Simulation summary

Q: What does HISS give for a N-on-Si antisite in β-Si$_{3}$N$_{4}$ (total magnetic moment 0 μB for q = -3 and 1 μB for q = -4, metastable configuration at q = -3) (remark: a lower electronic state was found; one charge is never the lowest (negative U); the same atoms are lower as another defect; an unsure charge correction; one vibration describes it poorly; from an extrapolated curve; such values missed their lab check)?
A: The dimensionless Huang–Rhys coupling constant S for the defect relaxing in charge state -4 from its charge -3 geometry is 74.

Q: What does LC-ωPBE-D3(BJ)/SMD//B3LYP-D4 give for the aqueous cleavage of the Si-O bond of Si(CH=CH2)(OH)2-OSiH3 (a cluster model of a low-k film or a silane's monolayer) by F⁻ (1 M etchant, 3 more waters treated explicitly, associative channel) (remark: this method missed its lab check)?
A: The Gibbs free energy of the reactant complex relative to the separated reactants at 25 °C is 20.0 kJ mol⁻¹, the activation free energy from the separated reactants to the first transition state (Si–F bond formation) at 25 °C is 50.9 kJ mol⁻¹, the free energy of the adduct intermediate relative to the isolated reactants at 25 °C is 42.8 kJ mol⁻¹, the relative free energy of TS2 at 25 °C (Si-O cleavage, separated reactants taken as zero) is 69.8 kJ mol⁻¹ and the Gibbs free energy change from the separated reactants to the product complex at 25 °C is 40.0 kJ mol⁻¹.